Crystal	Symmetry	Method	Remark	Formation energy [eV per atom]
La4Zn4As3P	Imm2	HSE06	-	-1.0
MgSc2C	R-3m	MACE-MPA-0 (machine-learned potential)	-	-0.4
Ga4Al3NAs6	R3m	PET-MAD-S 1.6 (machine-learned potential)	-	-0.4
PbSn4S5	R-3m	PBEsol	-	-0.5
HfSc3Ti4P4	I4mm	MACE-MPA-0 (machine-learned potential)	-	-1.2
ScZr2	I4/mmm	r²SCAN	-	0.1
Sr2AuP	R-3m	r2SCAN+D3(BJ)	doubtful: it includes the strain energy of another functional's geometry	-1.0
Pd6In3HfGa2	Cmmm	SevenNet-0 (machine-learned potential)	-	-0.6
ZnPSe	Pmn21	vdW-DF-cx	-	-0.1
HfW2NbSi4	Pmm2	vdW-DF	doubtful: it includes the strain energy of another functional's geometry	0.0
K2NaBi	F-43m	LDA	-	-0.5
In6N2P2SbAs	P1	PET-MAD-S 1.6 (machine-learned potential)	-	-0.1
Ba2AuP	Fm-3m	LDA	-	-0.9
Lu2Ti2O7	C2/m	SevenNet-0+D3(BJ) (machine-learned potential)	-	-3.5
ordered AlAs0.5Sb0.5	R3m	RPA@r2SCAN	-	-0.5
CaLaPdCu	F-43m	r²SCAN	-	-0.4
BaTcN3	Cmcm	SevenNet-l3i5 (machine-learned potential)	-	-0.4
Au4O3	I4_1/amd	WC	doubtful: it includes the strain energy of another functional's geometry	0.1
Ti2GeSi2	Immm	PBEsol	-	-0.6
Pb2CdS3	Cmcm	PBEsol	-	-0.5
Cd2Hg2SSe3	P3m1	r2SCAN+D3(BJ)	-	-0.5
MgGa2Se2STe	P1	LDA	-	-0.7
FrBr2	C2/m	PET-MAD-S 1.6 (machine-learned potential)	-	-1.5
SnPt3S8	C2/m	HSE06+D3(BJ)	-	-0.6